Calculations on trigonal PtZrHfS6 [P3m1, #156] with r2SCAN+rVV10 yield a direction-averaged hole mass m_h (harmonic mean) of 1.001 m0.
With EV93, we obtain for monoclinic RbCsH2Te2 [Pm, #6] a direction-averaged hole mass m_h (harmonic mean) of 0.949 m0.
Calculations on cubic TlRhNbLi [F-43m, #216] with mBJ yield a direction-averaged hole mass m_h (harmonic mean) of 0.302 m0.
With PBEsol, we obtain for triclinic GaRb2CsF6 [P-1, #2] (remark: doubtful) a direction-averaged hole mass m_h (harmonic mean) of 4.169 m0.
With mTASK, we obtain for orthorhombic GaIn3P3Sb [Pmm2, #25] (remark: doubtful) a direction-averaged hole mass m_h (harmonic mean) of 0.332 m0.
With r2SCAN, we obtain for monoclinic TaK3Se3S [Cm, #8] a direction-averaged hole mass m_h (harmonic mean) of 1.445 m0.
Calculations on triclinic CdRbSbBr3Cl3 [P1, #1] with r2SCAN+SOC (remark: doubtful) yield a direction-averaged hole mass m_h (harmonic mean) of 3.504 m0.
With MGGAC, we obtain for NaAgCl2 [P-4m2] (remark: doubtful) a direction-averaged hole mass m_h (harmonic mean) of 2.353 m0.
Calculations on Li3BiSe3S [Cm] with r2SCAN yield a direction-averaged hole mass m_h (harmonic mean) of 0.646 m0.
With HSE06, we obtain for Ga2Al2PSb3 [Fmm2] a direction-averaged hole mass m_h (harmonic mean) of 0.178 m0.
With PBEsol, we obtain for AgZn2GaS4 [I-42m] a direction-averaged hole mass m_h (harmonic mean) of 0.444 m0, a Voigt–Reuss–Hill shear modulus of 28.24 GPa, a modulus of elasticity (Hill average) of 75.41 GPa, a stiffness matrix element C11 of 100.6 GPa and a stiffness matrix element C12 of 65.25 GPa.
With HSE06, we obtain for monoclinic Tl2LiNa2Br5 [C2/m, #12] a direction-averaged hole mass m_h (harmonic mean) of 0.842 m0.